| Compound | Space group | Case | Method | Remark | Hole effective mass (harmonic mean over directions) [m_e] |
|---|---|---|---|---|---|
| Ge2Sc2S2Te3 | Cm, #8 | - | r2SCAN meta-GGA | - | 0.356 |
| Ba2BiNbO6 | Amm2 | - | r2SCAN meta-GGA | - | 0.273 |
| SnF4 (stannic fluoride) | I4/mmm, #139 | +1.6% equibiaxial strain in (001), other strain components zero | r2SCAN+D3(BJ) | doubtful | 3.237 |
| Sb2ScAlO6 | C2/m, #12 | - | PW91 | doubtful | 1.573 |
| HgCd3S3Se | P3m1 | - | WC | - | 0.181 |
| ordered LuGa0.5Al0.5O3 | R3, #146 | - | DFT-LDA | - | 1.633 |
| NaI | Fm-3m | - | revPBE | - | 0.934 |
| RuO4 (ruthenium tetraoxide) | C2/c, #15 | - | DFT-LDA | doubtful | 1.732 |
| KCuH2O2 | C2, #5 | 10 GPa | PBE+D3(BJ) | doubtful | 2.692 |
| K6CdCl8 | Fm-3m, #225 | - | GGA-PBE | doubtful | 5.584 |
| SnSrHf2O6 | Amm2 | - | GGA-PBE | doubtful | 3.136 |
| ordered Cs0.75Rb0.25Cl0.25I0.75 | R-3m, #166 | - | GGA-PBE | - | 0.792 |